Computed values

## Pd2Ge(100) surface (I4/mmm), 13.9 Å film
MGGAC results
DOS near E_F (about ±0.2 eV): 0.404 states/eV per atom

## Cr4Al(110) surface (I4/m), 18.1 Å film
DFT-PBEsol results
DOS near E_F (about ±0.2 eV): 0.650 states/eV per atom

## Hf3Mn2Pd (P4/mmm), (110) surface, 4.5 Å film
DFT-PBEsol results
DOS near E_F (about ±0.2 eV): 1.016 states/eV per atom
spin polarization around the Fermi energy: -35.33 %
maximum atom-resolved spin moment: 1.915 μ_B

## La4Sn2O (I4/mmm)
r²SCAN+D3(BJ)-ATM results
DOS near E_F (about ±0.2 eV): 1.136 states/eV per atom

## SrCaGa2(010) surface (Amm2), 8.2 Å film
DFT-r2SCAN results
DOS near E_F (about ±0.2 eV): 0.572 states/eV per atom

## CrPt5 (P4/mmm)
DFT-r2SCAN results
DOS near E_F (about ±0.2 eV): 1.162 states/eV per atom
spin polarization around the Fermi energy: 36.02 %
maximum atom-resolved spin moment: 2.941 μ_B

## La2Fe3 (P-3m1)
HISS results
DOS near E_F (about ±0.2 eV): 0.664 states/eV per atom
spin polarization around the Fermi energy: -32.18 %
maximum atom-resolved spin moment: 2.788 μ_B

## ThPtIn (P-62m)
DFT-r2SCAN results
DOS near E_F (about ±0.2 eV): 0.402 states/eV per atom

## Mg2ScSn3(010) surface (Cmmm), 21.4 Å film
DFT-r2SCAN results
DOS near E_F (about ±0.2 eV): 0.433 states/eV per atom

## BaCuSe2(001) surface (P4/nmm), 9.4 Å film
DFT-PBEsol results
DOS near E_F (about ±0.2 eV): 0.408 states/eV per atom

## HfTi2Al4(101) surface (I4/mmm), 4.1 Å film
DFT-r2SCAN results
DOS near E_F (about ±0.2 eV): 1.406 states/eV per atom

## MnFeNiGa(110) surface (F-43m), 8.0 Å film
DFT-HSE06 results
DOS near E_F (about ±0.2 eV): 0.142 states/eV per atom
spin polarization around the Fermi energy: 86.92 %
maximum atom-resolved spin moment: 4.024 μ_B